{"compound": "Rb2CsAt3", "space_group": "P-3m1, trigonal", "method": "r2SCAN+rVV10", "cesium 5p occupation number per atom": 6.0, "occupied Cs 5p band center relative to the valence band maximum [eV]": -7.27, "rubidium 4p occupation number per atom": 6.0, "occupied Rb 4p band center relative to the valence band maximum [eV]": -9.80, "astatine 6p occupation number per atom": 5.7, "occupied At 6p band center relative to the valence band maximum [eV]": -0.46}
{"compound": "Rh2NiLa8C", "space_group": "P2/m, monoclinic", "method": "DFT (r2SCAN)", "lanthanum 5d occupation number per atom": 2.1, "DOS-weighted average of E − EF over occupied La 5d states [eV]": -1.69, "lanthanum 4f occupation number per atom": 0.2, "DOS-weighted average of E − EF over occupied La 4f states [eV]": -1.79, "nickel 3d occupation number per atom": 8.8, "DOS-weighted average of E − EF over occupied Ni 3d states [eV]": -2.30}
{"compound": "ordered CaIn0.5Ga0.5F4", "space_group": "P2/m, monoclinic", "method": "DFT (r2SCAN)", "gallium 4p occupation number per atom": 0.6, "occupied Ga 4p band center relative to the valence band maximum [eV]": -6.68, "fluorine 2p occupation number per atom": 5.7, "occupied F 2p band center relative to the valence band maximum [eV]": -5.07}
{"compound": "PrBi2O4I", "space_group": "P4/mmm", "method": "DFT (r2SCAN)", "praseodymium 5d occupation number per atom": 1.1, "occupied Pr 5d band center relative to the valence band maximum [eV]": -3.00, "bismuth 6s occupation number per atom": 1.8, "occupied Bi 6s band center relative to the valence band maximum [eV]": -8.69, "bismuth 6p occupation number per atom": 1.5, "occupied Bi 6p band center relative to the valence band maximum [eV]": -3.55}
{"compound": "La2IrZn", "space_group": "P21/m", "method": "DFT (r2SCAN)", "lanthanum 5d occupation number per atom": 2.4, "DOS-weighted average of E − EF over occupied La 5d states [eV]": -2.02, "lanthanum 4f occupation number per atom": 0.2, "DOS-weighted average of E − EF over occupied La 4f states [eV]": -1.78, "iridium 5d occupation number per atom": 8.1, "DOS-weighted average of E − EF over occupied Ir 5d states [eV]": -2.47}
{"compound": "Ag2TeO4", "space_group": "Pbam", "method": "DFT (r2SCAN)", "oxygen 2p occupation number per atom": 5.0, "DOS-weighted average of E − EF over occupied O 2p states [eV]": -3.81}
{"compound": "IrMgBaSi", "space_group": "P4/nmm, tetragonal", "method": "DFT (r2SCAN)", "barium 5p occupation number per atom": 6.0, "DOS-weighted average of E − EF over occupied Ba 5p states [eV]": -14.01, "iridium 5d occupation number per atom": 8.2, "DOS-weighted average of E − EF over occupied Ir 5d states [eV]": -3.35, "silicon 3p occupation number per atom": 3.2, "DOS-weighted average of E − EF over occupied Si 3p states [eV]": -3.40}
{"compound": "InAu2Tb2", "space_group": "P4/mbm, tetragonal", "method": "DFT (r2SCAN)", "terbium 5d occupation number per atom": 2.2, "DOS-weighted average of E − EF over occupied Tb 5d states [eV]": -2.67, "gold 5d occupation number per atom": 9.5, "DOS-weighted average of E − EF over occupied Au 5d states [eV]": -5.22, "indium 5s occupation number per atom": 1.2, "DOS-weighted average of E − EF over occupied In 5s states [eV]": -5.55}